Computed values

When holes in Sr2LaSbO6 (P21/c) is calculated with HSE06+SOC, the peak τ-scaled power factor σS²/τ at 300 K is 12 ×10¹⁰ W/(m K² s), the peak τ-scaled power factor σS²/τ at 600 K is 17 ×10¹⁰ W/(m K² s) and the peak τ-scaled power factor σS²/τ at 900 K is 20 ×10¹⁰ W/(m K² s).
When ZnBeTe2 (Pna21) is calculated with HSE06, the high-frequency dielectric constant ε∞ is 7.05, the index of refraction is 2.65, the birefringence is 0.043, the optical reflectivity at photon energies below Eg is 0.205 and the electronic polarizability αe is 16.0 Å³ per formula unit.